DFT results

| crystal | system | functional | remark | result |
|---|---|---|---|---|
| adsorbed cyclo-CH2CH2CH2CH2CH2 on the (100) surface of rhodium | - | detailed balance with unit sticking on rev-vdW-DF2 | this method missed its lab check on binding energies | log10(kd/s⁻¹) for desorption at 200 °C 9.0; log10(kd/s⁻¹) for desorption at 300 °C 10.2; log10(kd/s⁻¹) for desorption at 400 °C 11.1 |
| Al(C2H5)2Cl on Al/Ni-terminated NiAl(110) | - | detailed balance with unit sticking on r2SCAN+rVV10//rev-vdW-DF2 | the same calculation in rev-vdW-DF2 missed its lab check on binding energies | log10(kd/s⁻¹) for desorption at 200 °C 2.3 |
| CHCOH adsorbed on Al/Cu-terminated η2-CuAl(001) (axes b < c < a) | - | detailed balance with unit sticking on rev-vdW-DF2 | this method missed its lab check on binding energies | log10(kd/s⁻¹) for desorption at 200 °C -9.4; log10(kd/s⁻¹) for desorption at 300 °C -4.7; log10(kd/s⁻¹) for desorption at 400 °C -1.4 |
| RuAl(110) slab with Al/Ru termination carrying adsorbed Al(acac)(CH3)2 | acac: acetylacetonate | detailed balance with unit sticking on optB88-vdW//rev-vdW-DF2 | the same calculation in rev-vdW-DF2 missed its lab check on binding energies | log10(kd/s⁻¹) for desorption at 200 °C -3.6; log10(kd/s⁻¹) for desorption at 300 °C 0.7; log10(kd/s⁻¹) for desorption at 400 °C 3.6 |